DFT results

## cubic calcium indate (Fd$\bar{3}$m), under biaxial strain of -3.6% in the (001) plane
DFT (PBEsol) results
calculated band gap: 2.04 eV
experiment: unstrained CaIn2O4 (Pnma): band gap = 3.2 eV (powder, approximate, RuO2-loaded photocatalyst)

## triclinic Ti$_{2}$Hf$_{2}$Se$_{5}$S$_{3}$ (P1)
SevenNet-l3i5 (machine-learned potential) results
remark: doubtful: it includes the strain energy of another functional's geometry
energy of mixing from HfTiS4 and HfTiSe4 in the C2/c structure: 3.880 meV/atom

## cubic MoCdSrBaO$_{6}$ (F$\bar{4}$3m), using the BaSrZnMoO$_{6}$ cell parameters
r2SCAN meta-GGA results
calculated band gap: 2.37 eV

## tetragonal ordered HgS$_{0.5}$Se$_{0.5}$ (I$\bar{4}$2d)
MACE-MPA-0 (machine-learned potential) results
formation energy: -0.18 eV per atom